Calculated properties

With r2SCAN+rVV10, we obtain for C8H6Br2O2 (P21/c) an average C Bader charge of 0.19 e, an average H Bader charge of 0.20 e, an average O Bader charge of -1.24 e and an average Br Bader charge of -0.09 e. With r2SCAN+rVV10, we obtain for Ba2SiSe4 (P21/m) an elastic stiffness C46 of -2.7 GPa. With DFT (r2SCAN), we obtain for MgTa2Co3Sb3 (Cc, monoclinic) a m_h at 4° to [001] of 1.3 m0, an effective mass of holes at 4° to the bc-plane normal of 11 m0 and a hole effective mass along the b axis of 15 m0. Calculations on Am2MoN4 (Fddd, orthorhombic) with DFT (r2SCAN) yield a J_s of 1.30 T and a Fermi-level spin polarization of 100 %. Calculations on La6Ir3Te (P2_1/m, monoclinic) with DFT (r2SCAN) yield an E_form of -0.97 eV/atom. Calculations on Sr2CuP2 (C2/m, monoclinic) with DFT (r2SCAN) yield a real relative permittivity (n² − k²) at 633 nm of 13 and an imaginary permittivity ε″ at 633 nm of 8.1. Calculations on Ba3SnTa2O9 (P-3m1, trigonal) with DFT (r2SCAN) yield a ratio of bulk modulus to shear modulus of 2.52, a v_l of 4.85 km s⁻¹, a transverse wave speed c_T of 2.47 km s⁻¹, an average sound velocity of 2.77 km s⁻¹, a T_D of 331 K and a minimum lattice thermal conductivity κ_min of 0.88 W/m-K. Calculations on CuInTeS (Cc, monoclinic) with r2SCAN+rVV10 yield a Bader volume averaged over Cu sites of 15.5 Å³, a Bader volume averaged over In sites of 21.4 Å³, a Bader volume averaged over Te sites of 37.0 Å³ and a Bader volume averaged over S sites of 26.1 Å³. Calculations on Ba2Pd4CuGe3 (P-4m2, tetragonal) with DFT (r2SCAN) yield a (ρλ)_max (worst transport axis) of 32.5 ×10⁻¹⁶ Ω m². Calculations on CsRb2CoCl5 (I4/mcm, tetragonal) with hybrid DFT (HSE06) yield a calculated band gap of 4.66 eV. With DFT (r2SCAN), we obtain for Ce2Zn6Ge3 (P-62m, hexagonal) a maximum spin moment within an atomic sphere of 1.01 μB and an altermagnetic stabilisation energy, min E_other − min E_AM of -99 meV per magnetic atom. With DFT (r2SCAN), we obtain for Cs2LiGaF6 (P-3m1) an average Cs Bader charge of 0.93 e, an average Li Bader charge of 0.91 e, an average Ga Bader charge of 2.16 e and an average F Bader charge of -0.82 e. With r2SCAN+rVV10, we obtain for La6Bi2Sb3Te (C2/m, monoclinic) a shear modulus G of 32.5 GPa, a Young modulus of 82.0 GPa, a Poisson ratio (ν) of 0.26, a density of 6.87 g cm⁻³, a modulus of hydrostatic compression of 56.9 GPa and a universal anisotropy index A^U of 1.7. Calculations on Mg5CuAg6 (Immm, orthorhombic) with DFT (r2SCAN) yield a plasma frequency of 7.31 eV, a root-mean-square Fermi velocity of 11.4 ×10⁵ m/s, a product of resistivity and mean free path of 11.0 ×10⁻¹⁶ Ω m², a ħω_p,min of 6.85 eV, a highest plasma frequency ω_p in any direction of 7.74 eV and a resistivity × MFP along the best axis of 9.89 ×10⁻¹⁶ Ω m². Calculations on KMgP3O9 (R3) with hybrid DFT (HSE06) yield a calculated E_g^dir of 7.55 eV and a calculated fundamental gap including spin–orbit effects of 7.51 eV. With DFT (r2SCAN), we obtain for PbCu2TeO6 (P1, triclinic) an electron effective mass along an axis tilted 5 degrees from [10−1] of 0.88 m0 and an electron effective mass along an axis tilted 2 degrees from [101] of 4.5 m0.